DFT results

| Formula | System | Theory | Remark | BE(Zn 2p3/2) relative to E_vac of the surface prior to adsorption (single-line experimental calibration) [eV] |
|---|---|---|---|---|
| fluorinated ZnO(10-10) (wurtzite) with F at 11.9 per nm² | surface Zn atom (bonded to O and 2 F, and to N of the adsorbate; 0.2 Å below the adsorbate-free surface's top heavy atom) beside intact adsorbed SiMe2(NMe2)2, adsorbate coverage of 0.75 per nm² | HSE06 ΔSCF on r²SCAN+rVV10 geometries | its lab check passed, but had no case like this; the surface is metastable, as it has a lower form; its calibration, in a metal, may not carry over; a bond of the surface opens | 1028.06 |